DFT results

| compound | system | theory | remark | work function of the uncoated surface [eV] |
|---|---|---|---|---|
| bare Rh(111) | ordered monolayer of the thiol C6H6S (R-SH → RS* + ½ H2, R = phenyl), 4.6 molecules per nm², 2 per cell | optB88-vdW on rev-vdW-DF2 geometries | not checked against measurements; noisy by about 0.05 eV | 5.47 |
| bare Al(111) | ordered monolayer of the thiol C12H10S (R-SH → RS* + ½ H2, R = biphenyl-4-yl), 4.84 molecules per nm², 2 per cell | optB88-vdW on rev-vdW-DF2 geometries | not checked against measurements; noisy by about 0.05 eV | 4.21 |
| pristine Ir(111) | ordered monolayer of the phosphonic acid C11H25O4P (R-PO(OH)2 → RPO3H* + ½ H2, R = 11-hydroxyundecyl), Γ = 3.93 molecules nm⁻², 1/cell | rev-vdW-DF2 | not checked against measurements | 5.78 |
| bare (110) surface of RuO2 | ordered monolayer of the carboxylic acid C5H10O2 (R-COOH → RCOO* + H*, R = butyl, H* on a surface anion), Γ = 2.55 molecules nm⁻², 1/cell | rev-vdW-DF2 | not checked against measurements; r2SCAN+rVV10's magnetism here may be an artefact | 5.68 |
| adsorbate-free W2N(001) (tetragonal, β-Mo2N prototype) | ordered monolayer of the carboxylic acid C9H18O2 (R-COOH → RCOO* + ½ H2, R = octyl), Γ = 5.46 molecules nm⁻², 1/cell | rev-vdW-DF2 | not checked against measurements | 4.23 |
| bare Ag(111) | ordered monolayer of the alkyne C6H10 (R-C≡CH → RCC* + ½ H2, R = butyl), 4.63 molecules per nm², 1 per cell | optB88-vdW on rev-vdW-DF2 geometries | not checked against measurements; noisy by about 0.05 eV | 4.78 |
| bare θ-TaN(0001), Ta termination | ordered monolayer of the phosphonic acid C6H7O3P (R-PO(OH)2 → RPO3H* + ½ H2, R = phenyl), Γ = 3.84 molecules nm⁻², 2/cell | optB88-vdW on rev-vdW-DF2 geometries | not checked against measurements; noisy by about 0.05 eV | 5.26 |
| pristine Pt(111) | ordered monolayer of the phosphonic acid C12H27O3P (R-PO(OH)2 → RPO3H* + ½ H2, R = dodecyl), Γ = 5 molecules nm⁻², 1/cell | r2SCAN+rVV10 on rev-vdW-DF2 geometries | not checked against measurements | 5.84 |
| pristine Ta(110) | ordered monolayer of the alkyne C10H18 (R-C≡CH → RCC* + ½ H2, R = octyl), Γ = 5.21 molecules nm⁻², 2/cell | optB88-vdW on rev-vdW-DF2 geometries | not checked against measurements; noisy by about 0.05 eV | 4.99 |
| bare Cu(100) | ordered monolayer of the thiol C6H5F9S (R-SH → RS* + ½ H2, R = 1H,1H,2H,2H-perfluorohexyl), 2.25 molecules per nm², 1 per cell | optB88-vdW on rev-vdW-DF2 geometries | not checked against measurements; noisy by about 0.05 eV | 4.83 |
| bare WC(0001), ending in W | ordered monolayer of the carboxylic acid C13H26O2 (R-COOH → RCOO* + ½ H2, R = dodecyl), Γ = 4.55 molecules nm⁻², 1/cell | rev-vdW-DF2 | not checked against measurements | 5.15 |
| bare Ti(0001) | ordered monolayer of the carboxylic acid C9H18O2 (R-COOH → RCOO* + ½ H2, R = octyl), 5.39 molecules per nm², 2 per cell | rev-vdW-DF2 | not checked against measurements; r2SCAN+rVV10's magnetism here may be an artefact | 4.56 |
| pristine Au(111) | ordered monolayer of the alkyne C12H5F17 (R-C≡CH → RCC* + ½ H2, R = 1H,1H,2H,2H-perfluorodecyl), Γ = 2.29 molecules nm⁻², 1/cell | optB88-vdW on rev-vdW-DF2 geometries | not checked against measurements; noisy by about 0.05 eV; without the herringbone reconstruction | 5.50 |
| pristine Ni(111) | ordered monolayer of the phosphonic acid C11H25O3P (R-PO(OH)2 → RPO3H* + ½ H2, R = undecyl), Γ = 4.81 molecules nm⁻², 1/cell | optB88-vdW on rev-vdW-DF2 geometries | not checked against measurements; noisy by about 0.05 eV | 5.39 |